First-principles data

delafossite AgInO2 (R-3m), Sb substituting for In, 1 in 7 by r²SCAN → cell length a 3.304 Å, c lattice constant 19.09 Å, average distance from the dopant site to its 6 nearest neighbors 2.181 Å, change in cell volume per atom 1.930 %
Hf4ZrRh (P4/mmm), Y_Hf center (12-fold site), doped with 12.5% yttrium by r²SCAN → cell length a 3.251 Å, c lattice constant 12.04 Å, average distance from the dopant site to its 12 nearest neighbors 3.245 Å, change in cell volume per atom 2.928 %
NbRh5Si (P4/mmm), Au_Rh center (11-fold site), substitution level 1/20 by r²SCAN → cell length a 3.918 Å, c lattice constant 6.651 Å, average distance from the dopant site to its 11 nearest neighbors 2.736 Å, change in cell volume per atom 0.836 %
LuAlO3 (Imma), Si_Al center, substitution level 1/8 by r²SCAN → cell length a 5.179 Å, cell parameter along the b axis 7.293 Å, c lattice constant 5.204 Å, average distance from the dopant site to its 6 nearest neighbors 1.798 Å, change in cell volume per atom -0.922 %
Ga3AlSb4 (Amm2) by r²SCAN → cell length a 4.349 Å, cell parameter along the b axis 8.694 Å, c lattice constant 12.28 Å, density ρ 5.172 g/cc, mean nearest-neighbor separation 2.658 Å, average bond length from Sb to its 4 closest atoms 2.661 Å
Tl2MnSnCl6 (R-3), Cr_Mn center, substitution level 1/4 by r²SCAN (remark: not the ground state) → cell length a 7.454 Å, c lattice constant 17.60 Å, average distance from the dopant site to its 6 nearest neighbors 2.464 Å, change in cell volume per atom -1.064 %
Y6RhZn5 (C2/m), Au_Zn center (next to 8 Y and 6 Zn), substitution level 1/15 by r²SCAN → cell length a 5.000 Å, cell parameter along the b axis 14.99 Å, c lattice constant 7.076 Å, average distance from the dopant site to its 14 nearest neighbors 3.304 Å, change in cell volume per atom 0.099 %
NbMn2S6 (C2/m) by r2SCAN+D3(BJ) → cell length a 12.99 Å, cell parameter along the b axis 3.347 Å, c lattice constant 8.045 Å, density ρ 3.951 g/cc, mean nearest-neighbor separation 2.346 Å, β (conventional cell) 108.2 degrees
Ti2CrN3 (C2/m), Bi_Ti center (site 2 of 3), doped with 8.33% bismuth by r²SCAN (remark: doubtful) → cell length a 13.07 Å, cell parameter along the b axis 3.036 Å, c lattice constant 6.002 Å, average distance from the dopant site to its 6 nearest neighbors 2.282 Å, change in cell volume per atom 4.435 %
B2 TiRu, Pb_Ru center, substitution level 1/16 by r²SCAN → cell length a 3.089 Å, average distance from the dopant site to its 8 nearest neighbors 2.780 Å, change in cell volume per atom 2.147 %
MgCd3SeTe3 (Pmm2) by r²SCAN → cell length a 4.549 Å, cell parameter along the b axis 4.559 Å, c lattice constant 12.72 Å
ZrCuSn (P31m) by r²SCAN → cell length a 6.554 Å, c lattice constant 4.572 Å
PtAuAg2 (C2/m) by r²SCAN → cell length a 9.616 Å, cell parameter along the b axis 2.864 Å, c lattice constant 4.919 Å, density ρ 15.14 g/cc, mean nearest-neighbor separation 2.835 Å, β (conventional cell) 100.3 degrees
CaSn2S4 (Ama2), Bi_Sn center (4-fold site), doped with 12.5% bismuth by r²SCAN → cell length a 9.665 Å, cell parameter along the b axis 10.37 Å, c lattice constant 7.428 Å, average distance from the dopant site to its 4 nearest neighbors 2.682 Å, change in cell volume per atom 4.257 %
Mn13Fe3 (Amm2) by r²SCAN (remark: doubtful) → cell length a 7.428 Å, cell parameter along the b axis 7.584 Å, c lattice constant 7.446 Å
α-SnS, Na_Sn center, substitution level 1/16 by r²SCAN → cell length a 11.43 Å, cell parameter along the b axis 3.922 Å, c lattice constant 4.477 Å, average distance from the dopant site to its 3 nearest neighbors 2.803 Å, change in cell volume per atom -2.263 %
NbMo3N4 (P3m1), W substituting for Nb (site 1 of 2), 25% W by r²SCAN → cell length a 2.860 Å, c lattice constant 22.93 Å, average distance from the dopant site to its 6 nearest neighbors 2.126 Å, change in cell volume per atom -0.436 %
In2Bi2Se5 (P-3m1), Ga substituting for In, 1 in 14 by rVV10 → cell length a 4.231 Å, c lattice constant 16.58 Å, change in cell volume per atom 0.276 %
CrNbF6 (P4/mmm) by r²SCAN → cell length a 4.006 Å, c lattice constant 7.929 Å, density ρ 3.378 g/cc, mean nearest-neighbor separation 1.983 Å, average bond length from Nb to its 6 closest atoms 2.007 Å
TiAu4 (C2/m), Ni_Ti center, substitution level 1/6 by r²SCAN → cell length a 9.191 Å, cell parameter along the b axis 3.982 Å, c lattice constant 6.504 Å, average distance from the dopant site to its 12 nearest neighbors 2.847 Å, change in cell volume per atom -0.797 %
CdHg3ZnTe5 (C2), Ga_Hg center (site 2 of 3), substitution level 1/9 by r²SCAN → cell length a 6.454 Å, cell parameter along the b axis 32.56 Å, c lattice constant 4.557 Å, average distance from the dopant site to its 4 nearest neighbors 2.725 Å, change in cell volume per atom -0.077 %
Pd5Zn (C2/m) by r²SCAN → cell length a 4.766 Å, cell parameter along the b axis 8.243 Å, c lattice constant 4.759 Å, density ρ 11.29 g/cc, mean nearest-neighbor separation 2.726 Å, average bond length from Zn to its 12 closest atoms 2.743 Å
Na2NiPbO4 (P2/m) by r²SCAN → cell length a 5.441 Å, cell parameter along the b axis 3.235 Å, c lattice constant 5.671 Å
stannite Cu2ZnGeSe4, Ir_Cu center, substitution level 1/8 by r²SCAN → cell length a 5.603 Å, c lattice constant 11.23 Å, average distance from the dopant site to its 4 nearest neighbors 2.403 Å, change in cell volume per atom 1.125 %
chalcopyrite AgAlS2 (I-42d) by PBEsol → cell length a 5.627 Å, c lattice constant 10.45 Å, density ρ 3.996 g/cc, mean nearest-neighbor separation 2.324 Å, average bond length from S to its 4 closest atoms 2.386 Å [observed: a = 5.707, c = 10.28 Å (chalcopyrite, 298 K), density = 3.94 g/cm³ (chalcopyrite)]
YSc5InN7 (Cm) by r²SCAN → cell length a 10.24 Å, cell parameter along the b axis 4.589 Å, c lattice constant 7.255 Å
Ba2CuGa3Ge4 (C222), In substituting for Ga (4-fold site), 1 in 9 by r²SCAN (remark: doubtful: the k-mesh, or the interpolation on it, may be too coarse) → cell length a 6.568 Å, cell parameter along the b axis 6.633 Å
HFeO2 (P1) by r2SCAN+rVV10 → cell length a 3.081 Å, cell parameter along the b axis 3.814 Å, c lattice constant 6.384 Å
2H-BaNiO3 (P6_3/mmc), Ge_Ni center, substitution level 1/6 by HSE06 → cell length a 5.664 Å, c lattice constant 4.798 Å, average distance from the dopant site to its 6 nearest neighbors 1.894 Å, change in cell volume per atom 1.176 %
Sc3ZrO6 (P2_1/m), N_O center (site 2 of 6), substitution level 1/24 by r²SCAN → cell length a 8.538 Å, cell parameter along the b axis 3.118 Å, c lattice constant 8.729 Å, average distance from the dopant site to its 4 nearest neighbors 2.048 Å, change in cell volume per atom 0.232 %
HfZr4N5 (I4/mmm), Nb_Zr center (site 2 of 2), doped with 25% niobium by r²SCAN → cell length a 3.203 Å, c lattice constant 22.80 Å, average distance from the dopant site to its 6 nearest neighbors 2.271 Å, change in cell volume per atom -2.166 %
h-Fe3O4 (Cmcm) by r²SCAN (remark: not the ground state) → cell length a 2.870 Å, cell parameter along the b axis 9.678 Å, c lattice constant 9.861 Å